amorphous SiO₂ with 4.1 OH per 100 Å² of surface, tricarbonyl(trimethylenemethane)ruthenium adsorbed on a full inhibitor layer of 1,2,4-triazole (bound by triazole + OH* → C2H2N3* + H2O; 3.4 per nm²), supercell area of 1.45 nm²; transition-state theory on optB88-vdW//r2SCAN+rVV10 (remark: not checked against measurements; one patch of a glass that a learned potential made; the slab has a lower form; with estimated vibrations); Arrhenius activation energy of molecular desorption at 250 °C 0.65 eV; decadic logarithm of the molecular desorption rate constant in s⁻¹ at 150 °C 9.7; decadic logarithm of the molecular desorption rate constant in s⁻¹ at 250 °C 11.3; decadic logarithm of the molecular desorption rate constant in s⁻¹ at 350 °C 12.3
amorphous InGaZnO₄ quenched at 270 K/ps, O atom (neighbours Ga at 1.82 Å (which has 4 O), In at 2.02 Å (5 O), Zn at 2.05 Å (4 O); 2.55 Å from the defect) at interstitial H (charge -1; as H on metal; nearest metals Zn at 1.7 Å, In at 2.0 Å, Zn at 2.1 Å, Ga at 2.7 Å and Ga at 3.4 Å); r²SCAN (remark: not checked against measurements; a learned potential made the glass; usually not the lowest form at this charge; without the cell's charged background, about 0.2 eV higher per unit of positive charge; with the core hole its sign may differ); initial-state contribution to the O 1s binding energy shift from the average over O atoms in the defect-free film -0.12 eV; initial-state O 1s core-level binding energy shift relative to the same atom in the defect-free structure -0.29 eV